| Formula | Space group | System | Method | Remark | Result |
|---|---|---|---|---|---|
| CsMg2Zn2As3 | P-4m2 | Cs(i)[0] center, supercell size: 32 atoms, reference: pure elements | HSE06 | doubtful: it includes the strain energy of another functional's geometry | formation energy E_f 5.86 eV |
| Rb2MgMnF6 | P4/mmm | Zn(Mg) center, substituted fraction x = 1/4 | optB88-vdW | not the ground state; doubtful: it includes the strain energy of another functional's geometry | substitutional energy 3.68 eV |
| Zn3Cd5Hg2Se2Te8 | Pm | - | PBEsol | - | density 6.283 g/cm³; average nearest-neighbor distance 2.669 Å; cell parameter a 7.697 Å; unit-cell parameter b 4.437 Å; c 18.28 Å; ∠(a, c) of the conventional cell 98.23 ° |
| TlSe-type In0.5Ga0.5Se | - | - | LDA | - | average volume per atom 24.1 Å3/atom |
| Ag2MnSnS4 | I-42m | Co substituting for Ag, 1 in 8 | PBEsol | doubtful: the moment doesn't fit the electron count, so bands are partly filled on this k-mesh | density of states within about 0.4 eV of the Fermi energy 0.260 states/eV per atom; spin polarization P close to the Fermi level -30.19 %; net magnetic moment of the simulation cell (spin only) 21.83 Bohr magnetons; maximum atom-resolved spin moment 4.003 Bohr magnetons |
| FeNi2GeO6 | R3 | Si(Ge) center, substituted fraction x = 1/4 | r2SCAN | doubtful: the cells may differ in a second way, such as a distortion that only some of them made, so their differences needn't come from the stated change | density of states within about 0.4 eV of the Fermi energy 0.224 states/eV per atom |
| ordered Si0.5Ge0.25Sn0.25 | Ama2 | - | PBEsol | - | VRH shear modulus G 32.94 GPa; Young's modulus (Voigt–Reuss–Hill average) 84.42 GPa; ν_VRH 0.281; empirical-model Hv 4.974 GPa; longitudinal acoustic velocity (polycrystalline average) 5.024 km/s; vt (polycrystal) 2.771 km/s |
| MnAsS4 | - | S(As)[0] center in a sheet, calculated in a cell of 36 atoms | LDA | - | density of states within about 0.4 eV of the Fermi energy 0.316 states/eV per atom; spin polarization P close to the Fermi level -36.58 %; net magnetic moment of the simulation cell (spin only) 12.9 Bohr magnetons; maximum atom-resolved spin moment 2.421 Bohr magnetons |